Calculated properties

Within r2SCAN+rVV10 shifted to the HSE06 gap, Br2Ge2S3 in P-1 is found to have a real part of the refractive index at 589 nm with the electric field 8° off the a axis of 2.18, a refractive index at 35° from [001] at a wavelength of 589 nm of 2.19 and a refractive index n at 24° from [010] (λ = 589 nm) of 2.19.

AlCuIrPt in F-43m was studied in DFT-r2SCAN, where its bulk modulus B equals 236 GPa.

SrIrPtGa2 in P4/nmm was studied in DFT-r2SCAN, where its per-atom electron population of the occupied Ir(5d) states equals 8.3, its normalized first moment of the occupied Ir 5d projected density of states about EF equals -2.49 eV, its per-atom electron population of the occupied Pt(5d) states equals 9.1, its normalized first moment of the occupied Pt 5d projected density of states about EF equals -3.59 eV, its per-atom electron population of the occupied Ga(4s) states equals 1.3 and its normalized first moment of the occupied Ga 4s projected density of states about EF equals -6.94 eV.

KAl3(SO4)2(OH)6 in R-3m was studied in GW (G₀W₀@r2SCAN), where its computed direct band gap equals 10.11 eV, its VBM quasiparticle weight Z equals 0.82 and its quasiparticle weight at the conduction band minimum equals 0.87.